crystal; space group; theory; remark; result
YHfSb; I4/mmm, #139; r2SCAN; the magnetic order is undecided; "largest atomic moment 0.06 μB; magnetisation 0.04 T; size of the spin polarisation at Fermi level 23 %; lead of parallel spins over the best other order 1 meV per magnetic atom"
Co16Al15B; Cmmm; r2SCAN; -; "largest atomic moment 0.72 μB; magnetisation 0.00 T; size of the spin polarisation at Fermi level 0.00 %"
MnFe3BTe2Cl2; P3m1; r2SCAN; the magnetic order is undecided; "largest atomic moment 4.47 μB; magnetisation 0.10 T; size of the spin polarisation at Fermi level 7 %; lead of parallel spins over the best other order -1 meV per magnetic atom"
KNaMnAs2O6; P21, #4; r2SCAN+U; -; "largest atomic moment 4.08 μB; magnetisation 0.00 T; lead of parallel spins over the best other order -2.8 meV per magnetic atom"
ZnNi4O5; C2/m, #12; r2SCAN+U; -; "largest atomic moment 1.67 μB; magnetisation 0.00 T; lead of parallel spins over the best other order -81 meV per magnetic atom"
AuSc18Ga5O36; P-3, #147; HSE06; -; "largest atomic moment 0.91 μB; magnetisation 0.03 T"
Ba5P3; Cmcm, #63; r2SCAN+rVV10; the magnetic order is undecided; "largest atomic moment 0.03 μB; magnetisation 0.03 T; size of the spin polarisation at Fermi level 56 %"
NiAl6TiO12; R-3, #148; r2SCANh; the magnetic order is undecided; "largest atomic moment 1.67 μB; magnetisation 0.00 T; lead of parallel spins over the best other order -1 meV per magnetic atom"
UMg15Hf15VB64; P6/mmm, #191; PBEsol; the magnetic order is undecided; "largest atomic moment 0.62 μB; magnetisation 0.01 T; size of the spin polarisation at Fermi level 10 %"
Fe5Al4; I4/mmm, #139; r2SCAN; -; "largest atomic moment 2.82 μB; magnetisation 1.25 T; size of the spin polarisation at Fermi level 40 %; lead of parallel spins over the best other order 119 meV per magnetic atom"
NaFe2Ni; Cmcm, #63; r2SCAN; -; "largest atomic moment 2.91 μB; magnetisation 0.00 T; size of the spin polarisation at Fermi level 0.00 %; lead of parallel spins over the best other order -7 meV per magnetic atom"
CuMgZnTe3; P-1, #2; r2SCAN+rVV10; -; "largest atomic moment 0.19 μB; magnetisation 0.00 T; size of the spin polarisation at Fermi level 0.00 %"
CoPd2; P-3m1; r2SCAN; -; "largest atomic moment 2.26 μB; magnetisation 0.76 T; size of the spin polarisation at Fermi level 74 %; lead of parallel spins over the best other order 19 meV per magnetic atom"
Mg8Ni15RhO24; Cm, #8; r2SCAN+U; -; "largest atomic moment 1.71 μB; magnetisation 0.81 T"
Li4Co2Si3; P-62m, #189; r2SCAN+rVV10; -; "largest atomic moment 0.79 μB; magnetisation 0.00 T; size of the spin polarisation at Fermi level 0.00 %; lead of parallel spins over the best other order -17 meV per magnetic atom"
CaCu3Pt4O12; Im-3; r2SCAN+U; the magnetic order is undecided; "largest atomic moment 0.65 μB; magnetisation 0.17 T; lead of parallel spins over the best other order 1 meV per magnetic atom"